* AgMn2GaSe4 [I-42m]: r²SCAN (remark: not the ground state) density 4.970 g/cm³, mean distance to the nearest neighbour 2.481 Å, lattice constant a 5.970 Å, lattice constant c 11.31 Å, mean distance from the Mn site to its 4 nearest neighbours 2.547 Å
* GeBi2Sb2Se7 [P3m1]: PBE0@PBE calculated band gap 1.01 eV
* AgS [C2/c, #15]: BEEF-vdW volume 21.4 Å³ per atom
* Ti3Pt2NiSi3 [Cc, #9]: r²SCAN volume 16.0 Å³ per atom
* wurtzite ZnTe [P63mc]: LDA (VWN) hole mass (harmonic mean over directions) 0.189 m_e [experiment: ZnTe (F-43m): hole mass = 0.6 m_e (300 K)]
* Ru2B3 [P63/mmc, #194]: PBEsol+DMFT largest lasting moment of a d shell in the paramagnet 0.063 μB, largest instantaneous moment of a d shell 1.513 μB, mass enhancement of the quasiparticles 1.113
* CsMg4SbAs2 [P4/mmm, #123]: LDA (remark: without LO-TO splitting) highest zone-center phonon frequency 298 cm⁻¹
* ordered Cd0.2Zn0.8Se0.2Te0.8 [Cm, #8]: r²SCAN lattice constant a 7.479 Å, lattice constant b 4.320 Å, lattice constant c 17.89 Å, density 5.587 g/cm³, mean distance to the nearest neighbour 2.610 Å, β of the conventional cell 97.97 °
* Ti5Ru3 [Im-3m, #229]: HSE06 volume 14.9 Å³ per atom
* Sr2HfTiO6 [I4/m], +4.5% shear strain between [001] and [110]: GGA-PBEsol mean electron effective mass 0.75 electron masses
* ordered Mg0.4Cd0.4Hg0.2Te [Cm, #8]: TPSS (remark: doubtful: it includes the strain energy of another functional's geometry) formation energy -0.55 eV per atom
* AgCuZnSiSe4 [I-4]: SCAN0 calculated band gap 2.26 eV
* AgCu7 [P2/m, #10]: GGA-PBEsol volume 12.1 Å³ per atom
* YbPt5 [Cm, #8], biaxially strained by +1% in the (001) plane: SevenNet-l3i5 (machine-learned potential) energy relative to the unstrained cell 2.354 meV/atom, mean in-plane stress, positive in tension 2.144 GPa
* MgIr2O6 [P-421m, #113]: r²SCAN density of states within about 0.4 eV of the Fermi level 0.540 states/eV per atom, energy relative to the P42/mnm order 73.99 meV/atom
* H2Ca2O3 [P-3m1, #164], uniaxial ε_[11-20] = +1.6%, ε⊥ = 0: HLE17 (remark: doubtful) hole mass (harmonic mean over directions) 2.121 m_e
* ScAuSe2 [R-3m, #166]: RPA@r2SCAN formation energy -0.95 eV per atom
* MnNi5 [P-62m, #189]: GGA-PBEsol volume 10.7 Å³ per atom
* Hf4Fe3Rh [P4/mmm, #123]: HSE12s calculated band gap 0.00 eV
* cadmium silicon phosphide [I-42d, #122], ε_[110] = -0.8%, uniaxial: GLLB-SC hole mass (harmonic mean over directions) 0.333 m_e [experiment: unstrained CdSiP2 (chalcopyrite, I-42d): hole mass = 0.7 m_e]
* 2H-tungsten ditelluride [P63/mmc, #194], ε_[11-20] = +1.5%, uniaxial: HSE06 (remark: doubtful) onset of strong absorption (10 per μm) 1.685 eV
* Nb3Mo13 [Amm2, #38], biaxially strained by -0.8% in the (001) plane: HSE06 volume 15.7 Å³ per atom
* IrAgCoCu [P3m1, #156], constrained to the IrRhCoCu lattice: r²SCAN mean distance to the nearest neighbour 2.567 Å, mean distance from the Ag site to its 12 nearest neighbours 2.664 Å
* lead zirconate [R-3, #148], ε_[0001] = +1.5%, uniaxial: r²SCAN hole mass (harmonic mean over directions) 0.804 m_e, energy relative to the unstrained cell -0.054 meV/atom, uniaxial stress, positive in tension 0.170 GPa